Calculated properties

At the r2SCAN+rVV10 level, the (0 0 1) face of monoclinic Al7BN8 (Cm) shows a γ_surf of 2.20 J/m2.
According to DFT-r2SCAN, the (1 -1 0) face of triclinic copper vanadium oxide CuV2O6 (P-1) has a γ_surf of 0.38 J/m2.
At the r2SCAN+rVV10 level, the (0 0 1) face of monoclinic vanadium telluride V5Te6 (C2/m) shows a γ_surf of 0.43 J/m2.
According to DFT-r2SCAN, the (0 2 1) face of alpha-PbO2-type GeO2 has a γ_surf of 1.29 J/m2.
According to r2SCAN+rVV10, the (2 0 1) face of tetragonal copper indium telluride CuInTe2 (P41212) (remark: perhaps lowered by a distortion) has a γ_surf of 0.39 J/m2.
According to DFT-r2SCAN, the (11-20) face of hexagonal Ge2Ta9S6 (P-62m) has a γ_surf of 0.88 J/m2.
At the r2SCAN+rVV10 level, the (1 0 3) face of orthorhombic cesium cadmium sulfide Cs2Cd3S4 (Ibam) shows a γ_surf of 0.50 J/m2.
At the r2SCAN+U level, the (0001) surface of Ca10V6O25 (P-6) shows a γ_surf of 0.75 J/m2.